{"compound": "InGaZnO4 (amorphous)", "system": "Zn atom (with a share of the trapped electrons; neighbours O at 2.01 and 2.12 Å; nearest metal Zn at 2.44 Å; 1.78 Å from the defect) at an O vacancy (charge 0; the missing O was bonded to 1 Ga and 2 Zn; nearest metals Zn at 1.8 Å, Zn at 2.4 Å, Ga at 3.5 Å, Zn at 3.6 Å and Zn at 3.6 Å)", "method": "r2SCAN meta-GGA", "remark": "such values missed their lab check; a learned potential made the glass; it may ionize in a larger cell; includes a lasting rearrangement of the glass", "⁶⁷Zn quadrupolar coupling constant C_Q [MHz]": 36.1, "asymmetry ηQ of the quadrupole coupling tensor": 0.70}
{"compound": "amorphous In-Ga-Zn-O (In:Ga:Zn = 1:1:2)", "system": "Zn atom (bonded to 4 O at 1.97 to 2.16 Å), defect-free quenched configuration #2", "method": "r2SCAN with semicore states", "remark": "such values missed their lab check; a learned potential made the glass", "⁶⁷Zn quadrupolar coupling constant C_Q [MHz]": 21.3}
{"compound": "amorphous indium zinc oxide with an atomic In:Zn ratio of 1:3", "system": "Zn atom (bonded to 4 O; 3.89 Å from the defect) at an O vacancy holding two H (charge +2; as one H on metal and a hydroxyl; the missing O was bonded to 2 In and 2 Zn; nearest metals Zn at 1.8 Å, Zn at 2.3 Å, In at 2.5 Å, In at 2.6 Å and Zn at 2.8 Å)", "method": "r2SCAN meta-GGA", "remark": "such values missed their lab check; a learned potential made the glass", "⁶⁷Zn quadrupolar coupling constant C_Q [MHz]": 16.3, "asymmetry ηQ of the quadrupole coupling tensor": 0.73}
{"compound": "amorphous In-Ga-Zn oxide (In:Ga:Zn = 2:1:2)", "system": "Zn atom (bonded to 4 O; 3.47 Å from the defect) at interstitial H (charge -1; as H on metal; nearest metals Zn at 1.6 Å, Zn at 1.7 Å, Ga at 2.8 Å, Zn at 3.3 Å and Ga at 3.3 Å)", "method": "r2SCAN meta-GGA", "remark": "such values missed their lab check; a learned potential made the glass; usually not the lowest form at this charge", "⁶⁷Zn quadrupolar coupling constant C_Q [MHz]": 22.1, "asymmetry ηQ of the quadrupole coupling tensor": 0.23}
{"compound": "amorphous In-Ga-Zn-O (In:Ga:Zn = 1:3:6)", "system": "Zn atom (bonded to 5 O at 2.01 to 2.16 Å) (the higher in coupling of 2 such), defect-free quenched configuration #4", "method": "r2SCAN with semicore states", "remark": "such values missed their lab check; a learned potential made the glass", "⁶⁷Zn quadrupolar coupling constant C_Q [MHz]": 17.1}
{"compound": "amorphous In-Ga-Zn-O (In:Ga:Zn = 1:1:4)", "system": "Zn atom (bonded to 3 O; to 4 O without the defect; 2.56 Å from the defect) at an O vacancy holding one H (charge +1; as H on metal; the missing O was bonded to 1 Ga and 3 Zn; nearest metals Ga at 1.7 Å, Zn at 1.9 Å, Zn at 2.5 Å, Zn at 2.6 Å and Zn at 3.2 Å)", "method": "r2SCAN meta-GGA", "remark": "such values missed their lab check; a learned potential made the glass; includes a lasting rearrangement of the glass", "⁶⁷Zn quadrupolar coupling constant C_Q [MHz]": 57.0, "asymmetry ηQ of the quadrupole coupling tensor": 0.68}
{"compound": "amorphous In-Ga-Zn oxide (In:Ga:Zn = 5:1:6)", "system": "Zn atom (bonded to 4 O; 2.61 Å from the defect) at an O vacancy holding one H (charge +1; as H on metal; the missing O was bonded to 2 In and 2 Zn; nearest metals Zn at 2.2 Å, In at 2.2 Å, Zn at 2.6 Å, Zn at 2.6 Å and In at 2.7 Å)", "method": "r2SCAN meta-GGA", "remark": "such values missed their lab check; a learned potential made the glass", "⁶⁷Zn quadrupolar coupling constant C_Q [MHz]": 16.6, "asymmetry ηQ of the quadrupole coupling tensor": 0.23}
{"compound": "amorphous In-Ga-Zn-O (In:Ga:Zn = 2:1:3)", "system": "Zn atom (bonded to 4 O; 3.53 Å from the defect) at an O vacancy holding two H (charge +2; as one H on metal and a hydroxyl; the missing O was bonded to 1 In and 2 Zn; nearest metals Zn at 1.9 Å, In at 2.2 Å, Zn at 2.4 Å, In at 3.1 Å and Zn at 3.6 Å)", "method": "HSE06 on r2SCAN geometries", "remark": "such values missed their lab check; a learned potential made the glass", "⁶⁷Zn quadrupolar coupling constant C_Q [MHz]": 22.0}
{"compound": "amorphous In-Ga-Zn-O (In:Ga:Zn = 1:3:2)", "system": "Zn atom (bonded to 4 O at 1.92 to 2.15 Å), defect-free quenched configuration #1", "method": "r2SCAN meta-GGA", "remark": "such values missed their lab check; a learned potential made the glass", "⁶⁷Zn quadrupolar coupling constant C_Q [MHz]": 22.1, "asymmetry ηQ of the quadrupole coupling tensor": 0.33}
{"compound": "amorphous In-Ga-Zn-O (In:Ga:Zn = 2:1:1)", "system": "Zn atom (bonded to 4 O; 3.65 Å from the defect) at an O vacancy holding one H (charge -1; as H on metal; the missing O was bonded to 3 In and 1 Zn; nearest metals Zn at 1.9 Å, In at 2.2 Å, In at 2.2 Å, In at 2.8 Å and Zn at 3.5 Å)", "method": "HSE06 on r2SCAN geometries", "remark": "such values missed their lab check; a learned potential made the glass; it may ionize in a larger cell; metals trap two of the electrons, and in HSE06 such forms are almost never as stable as charge +1", "⁶⁷Zn quadrupolar coupling constant C_Q [MHz]": 24.7}